Q: What does r²SCAN give for ZnGa2TiO6 (Cm, no. 8) (spin polarisation off)?
A: The mass density is 5.58 g cm⁻³ and the atomisation energy per atom is 5.26 eV per atom.

Q: What does r²SCAN give for MgSiO3 (magnesium metasilicate) (P63/mmc, no. 194)?
A: The mass density is 3.59 g cm⁻³, the formation energy with respect to competing phases is 302 meV atom⁻¹ and the atomisation energy per atom is 5.75 eV per atom.
In experiments on MgSiO3 (orthopyroxene, Pbca), the density is 3.198 g/cm³.

Task: estimate the r²SCAN result for CaIr2O5 (P42/mnm, no. 136).
Answer: mass density 8.84 g cm⁻³, atomisation energy per atom 5.27 eV per atom and electronic density of states at the Fermi level N(E_F) 0.354 per eV per atom

Q: What does r²SCAN give for La2PdAs2 (P63/mmc, no. 194)?
A: The mass density is 6.98 g cm⁻³, the formation energy with respect to competing phases is 1 meV atom⁻¹, the atomisation energy per atom is 5.11 eV per atom and the electronic density of states at the Fermi level N(E_F) is 0.12 per eV per atom.

Task: estimate the r²SCAN result for LaTaCuSi (Pmma, no. 51).
Answer: mass density 8.38 g cm⁻³, formation energy with respect to competing phases 83 meV atom⁻¹, atomisation energy per atom 5.56 eV per atom and electronic density of states at the Fermi level N(E_F) 0.52 per eV per atom

Q: What does r²SCAN give for VMnNi2Sb2 (F-43m, no. 216)?
A: The mass density is 7.62 g cm⁻³, the formation energy with respect to competing phases is 0 meV atom⁻¹, the atomisation energy per atom is 4.04 eV per atom and the electronic density of states at the Fermi level N(E_F) is 0.43 per eV per atom.

Q: What does r²SCAN+rVV10 give for PdScTe3 (P63/mmc, no. 194)?
A: The mass density is 6.58 g cm⁻³, the formation energy with respect to competing phases is 71 meV atom⁻¹, the atomisation energy per atom is 4.06 eV per atom and the electronic density of states at the Fermi level N(E_F) is 0.44 per eV per atom.

Task: estimate the r²SCAN result for AcCo2Ni3 (Pmma, no. 51).
Answer: mass density 9.56 g cm⁻³, formation energy with respect to competing phases 119 meV atom⁻¹, atomisation energy per atom 4.50 eV per atom and electronic density of states at the Fermi level N(E_F) 0.60 per eV per atom

Q: What does r²SCAN+rVV10 give for TlI-type tin(II) sulfide?
A: The mass density is 5.25 g cm⁻³, the formation energy with respect to competing phases is 23 meV atom⁻¹ and the atomisation energy per atom is 3.77 eV per atom.
Experimentally, SnS (Pnma) has a cohesive energy of 682 kJ/mol (heats of formation). Experimentally, SnS (herzenbergite, Pnma) has a density of 5.197 g/cm³ (calculated from cell, X-ray).

Q: What does r²SCAN give for CaCuSF (P4/nmm, no. 129)?
A: The mass density is 4.28 g cm⁻³, the formation energy with respect to competing phases is 3 meV atom⁻¹ and the atomisation energy per atom is 4.74 eV per atom.

Q: What does r²SCAN+rVV10 give for SbSe2 (C2/m)?
A: The mass density is 5.27 g cm⁻³ and the atomisation energy per atom is 2.95 eV per atom.

Q: What does r²SCAN give for MoCo (P4/mmm, no. 123)?
A: The mass density is 9.78 g cm⁻³, the formation energy with respect to competing phases is 100 meV atom⁻¹, the atomisation energy per atom is 5.08 eV per atom and the electronic density of states at the Fermi level N(E_F) is 0.48 per eV per atom.

Task: estimate the r²SCAN result for SrTiO (C2/m, no. 12).
Answer: mass density 4.83 g cm⁻³, formation energy with respect to competing phases 78 meV atom⁻¹, atomisation energy per atom 5.03 eV per atom and electronic density of states at the Fermi level N(E_F) 0.25 per eV per atom

Task: estimate the r²SCAN+rVV10 result for LiSnBr3 (R3c, no. 161).
Answer: mass density 4.22 g cm⁻³, formation energy with respect to competing phases 25 meV atom⁻¹ and atomisation energy per atom 3.08 eV per atom

Task: estimate the r²SCAN result for In2WO6 (P42/mnm, no. 136).
Answer: mass density 7.62 g cm⁻³ and atomisation energy per atom 5.35 eV per atom

Q: What does r²SCAN give for MgGeO3 (magnesium metagermanate) (C2221, no. 20)?
A: The mass density is 3.46 g cm⁻³, the formation energy with respect to competing phases is 135 meV atom⁻¹ and the atomisation energy per atom is 5.04 eV per atom.
Experimentally, MgGeO3 (ilmenite, R-3) has a density of 4.97 g/cm³.

Task: estimate the r²SCAN result for W4Zn3 (C2/m, no. 12).
Answer: mass density 14.35 g cm⁻³, formation energy with respect to competing phases 25 meV atom⁻¹, atomisation energy per atom 5.16 eV per atom and electronic density of states at the Fermi level N(E_F) 0.32 per eV per atom

Task: estimate the r²SCAN+rVV10 result for Ni3In2Bi5 (P2/m, no. 10).
Answer: mass density 9.57 g cm⁻³, formation energy with respect to competing phases 32 meV atom⁻¹, atomisation energy per atom 3.33 eV per atom and electronic density of states at the Fermi level N(E_F) 0.36 per eV per atom

Q: What does r²SCAN give for Cu2Mg2O3 (P-4m2, no. 115)?
A: The mass density is 5.32 g cm⁻³, the formation energy with respect to competing phases is 42 meV atom⁻¹, the atomisation energy per atom is 4.70 eV per atom and the electronic density of states at the Fermi level N(E_F) is 0.11 per eV per atom.

Q: What does r²SCAN give for Y2Si (Pnma, no. 62) (spin polarisation off)?
A: The mass density is 4.50 g cm⁻³, the atomisation energy per atom is 4.90 eV per atom and the electronic density of states at the Fermi level N(E_F) is 0.867 per eV per atom.

Task: estimate the r²SCAN result for Er4Mn3Rh13B4 (Amm2, no. 38).
Answer: mass density 10.26 g cm⁻³, formation energy with respect to competing phases 162 meV atom⁻¹ and electronic density of states at the Fermi level N(E_F) 0.67 per eV per atom

Task: estimate the r²SCAN+U result for Ti2GeO3 (Cmc21).
Answer: mass density 4.57 g cm⁻³ and formation energy with respect to competing phases 48 meV atom⁻¹

Task: estimate the r²SCAN+U result for InVO3 (Pbcm, no. 57).
Answer: mass density 4.04 g cm⁻³ and formation energy with respect to competing phases 310 meV atom⁻¹

Q: What does r²SCAN+rVV10 give for LaNbV2Se5 (P1, no. 1)?
A: The mass density is 6.31 g cm⁻³, the formation energy with respect to competing phases is 81 meV atom⁻¹, the atomisation energy per atom is 5.18 eV per atom and the electronic density of states at the Fermi level N(E_F) is 0.15 per eV per atom.

Q: What does r²SCAN give for MgFe3Ni4Sb4 (P-43m)?
A: The mass density is 7.47 g cm⁻³, the formation energy with respect to competing phases is 72 meV atom⁻¹, the atomisation energy per atom is 3.87 eV per atom and the electronic density of states at the Fermi level N(E_F) is 0.41 per eV per atom.

Task: estimate the r²SCAN+rVV10 result for Mn3CoP3 (Pnma, no. 62).
Answer: mass density 5.91 g cm⁻³, atomisation energy per atom 4.24 eV per atom and electronic density of states at the Fermi level N(E_F) 0.497 per eV per atom

Task: estimate the GGA-PBEsol result for CaVN2 (R-3m, no. 166).
Answer: mass density 4.69 g cm⁻³, formation energy with respect to competing phases 187 meV atom⁻¹ and electronic density of states at the Fermi level N(E_F) 0.51 per eV per atom

Task: estimate the r²SCAN+rVV10 result for Ge2SiS6 (P42/m).
Answer: mass density 2.91 g cm⁻³, formation energy with respect to competing phases 26 meV atom⁻¹ and atomisation energy per atom 3.98 eV per atom

Q: What does r²SCAN+U give for FeTiO3F (Cc, no. 9)?
A: The mass density is 4.36 g cm⁻³.
Experimentally, FeTiO3F (rutile, P42/mnm) has a density of 4.39 g/cm³ (X-ray density, X-ray cell).

Q: What does r²SCAN give for CaCdVO3Te (P1)?
A: The mass density is 4.45 g cm⁻³, the formation energy with respect to competing phases is 117 meV atom⁻¹ and the atomisation energy per atom is 4.87 eV per atom.

Q: What does r²SCAN give for Ba(O2)Cl (P-4m2)?
A: The mass density is 3.69 g cm⁻³, the formation energy with respect to competing phases is 101 meV atom⁻¹ and the atomisation energy per atom is 4.05 eV per atom.

Task: estimate the r²SCAN result for Zn3MoO6 (Pa-3, no. 205).
Answer: mass density 5.34 g cm⁻³, formation energy with respect to competing phases 74 meV atom⁻¹ and atomisation energy per atom 4.48 eV per atom